{"compound": "Cu/ML-WSe2 (single adatom) at 3% biaxial tension", "method": "r2SCAN+rVV10", "minimum adatom–Se distance in the ground-state adsorption geometry [Å]": 2.36, "adatom height at the lowest-energy site, relative to the outermost atom of the clean surface [Å]": 1.24, "atoms-in-molecules (AIM) charge at the lowest-energy site [e]": 0.26, "absolute value of the Hirshfeld-projected spin moment on the adatom, most stable site [μ_B]": 0.35}
{"compound": "single Mg adatom on a MoSe2 monolayer", "method": "r2SCAN+rVV10", "minimum adatom–Se distance in the ground-state adsorption geometry [Å]": 2.87, "adatom height at the lowest-energy site, relative to the outermost atom of the clean surface [Å]": 2.16, "atoms-in-molecules (AIM) charge at the lowest-energy site [e]": 0.73, "absolute value of the Hirshfeld-projected spin moment on the adatom, most stable site [μ_B]": 0.00}